Crystal  Symmetry  Case  Method  Result
post-titanite CaGe₂O₅  -  (201)-oriented surface, O-terminated, with CaGe₂O₂ beneath, from the bulk band edges  r²SCAN  ionization energy 7.57 eV
Ba₃CaSb₂O₉  C2/c, #15  (001)-oriented surface, terminated by half a layer of BaO, with O and Sb beneath  r²SCAN  E_surf 1.12 J/m2
K₃Ag₃As₂  R3̄m, #166  vacancy on the As sublattice  r2SCAN+rVV10 with HSE06 band edges  photoluminescence linewidth at 300 K for recombination of a valence-band hole with the defect in charge state 0 0.23 eV
InGaO₃ II  -  O self-interstitial  HSE06  zero-phonon line for electron capture in charge state +1 2.21 eV; Franck-Condon shift d_FC for capture of an electron by a center of charge +1 1.88 eV
PrIrIn₅  P4/mmm, #123  (100)-oriented surface, terminated by half a layer of In, with PrIrIn₂ beneath  r²SCAN  E_surf 1.01 J/m2
BaCaSn₃  Cmce, #64  (100)-oriented surface, terminated by 2 Sn, with Ba₂Sn₄ beneath  r²SCAN  vacuum work function 4.00 eV
BaAl2Ge2  I4/mmm  (101) surface, ending in half a plane of Ba over Al  r²SCAN  E_surf 0.73 J/m2
ordered ZnSiAs₁.₅P₀.₅  C2, #5  O-for-P substitution, growth conditions most conducive to defect formation  r2SCAN with HSE06 band edges  formation energy for E_F in the middle of the band gap 2.21 eV